Calculated properties

CoCl2 surface with (10-14) orientation, reaction Co* + 2 Cl* + pyridine(g) → Co vacancy + CoCl2(py)(g) (py = pyridine) at a top Co atom (originally bonded to 5 Cl), 1.49 nm² cell; HSE06-D3(BJ)//r2SCAN+rVV10 (remark: not checked against measurements); overall reaction energy per atom removed: 1.64 eV
sp²-bonded a-BN with one extra Na atom, charge +1, mean over cells; PBEsol on r2SCAN geometries (remark: not checked against measurements; the glass is a bond-switching model); activation barrier for moving 10 Å from the ground-state site: 1.35 eV
a-Si3N4 with 4.3 NH2/nm² and 4.3 NH/nm², HfI4 adsorbed on a full inhibitor layer of acetic acid (bound by AcOH + NH2* → C2H3O2* + NH3; 4.3 per nm²), less one molecule per cell,, 1.16 nm² cell; transition-state theory on ωB97M-V//r2SCAN+rVV10 (remark: not checked against measurements; one patch of a glass that a learned potential made; the slab has a lower form; with estimated vibrations); Arrhenius activation energy of molecular desorption at 250 °C: 2.28 eV; 150 °C rate constant for desorption as the intact molecule, as log10(k/s⁻¹): -8.5; 250 °C rate constant for desorption as the intact molecule, as log10(k/s⁻¹): -3.3; 350 °C rate constant for desorption as the intact molecule, as log10(k/s⁻¹): 0.2
reaction Rh(EtCp)(CO)2* → Rh(cyclo[C(CHCH3)CHCHCHCH])(CO)2* + H* on Rh(111); RPBE//rev-vdW-DF2 (remark: this method puts whole depositions too far uphill; a ligand is bound by another atom than usual); reaction energy for separately adsorbed reactants and products: 0.07 eV
aqueous cleavage of the Si-N bond of Si(OPO(OH)2)(OH)2-NHSiH3 (a cluster model of nitride in phosphoric acid) by HF2⁻, 3 further explicit waters, etchant at 1 mol/L, associative path; PBE0-D3(BJ)/SMD//B3LYP-D4 (remark: this method missed its lab check; the change with temperature is unreliable; ωB97M-V's Si-N barriers are far below those from measured etch rates); log10 of the reaction rate per bond in 1/s from the Eyring equation at 80 °C with 1 M etchant: 8.2
CuAl2 (I4/mcm, no. 140), atomic site-swapping disorder, long-range order parameter 0.89, where 1 is ordered and 0 random; PBEsol; density of states at the Fermi level: 0.33 states/(eV atom); E − E_perfect per atom: 0.032 eV/atom
Cu (Fm-3m), W-S pair (W on Cu's site and S on Cu's site), 108-site supercell, 3.96 Å apart, on lattice sites 3.57 Å apart, sharing no host neighbours; r2SCAN; minimum S-Cu distance: 2.37 Å; S off-site displacement: 0.33 Å
argutite (GeO2), interstitial F (F_{i}) diffusion, path: the lowest for long-range travel along one line, charge +1; r2SCAN (remark: a rival form or path lies close; not checked against measurements); migration energy E_m at ΔV/V_0 = -1.5% (hydrostatic): 1.596 eV; migration energy E_m at ΔV/V_0 = +1.5% (hydrostatic): 1.671 eV; migration energy at +2% biaxial strain in the (001) plane: 1.689 eV; lowest migration barrier over all orientations with uniaxial stress along [100] giving -1% strain: 1.655 eV; lowest migration barrier over all orientations with uniaxial stress along [100] giving +1% strain: 1.669 eV